When C14H12O8Zn2 (I4_1/a) is calculated with r2SCAN+rVV10, the number of electrons in occupied 3d states per Zn atom is 9.9, the normalized first moment of the occupied Zn 3d projected density of states about the VBM is -4.25 eV, the number of electrons in occupied 1s states per H atom is 0.8, the normalized first moment of the occupied H 1s projected density of states about the VBM is -4.62 eV, the number of electrons in occupied 2p states per C atom is 2.6 and the normalized first moment of the occupied C 2p projected density of states about the VBM is -4.47 eV.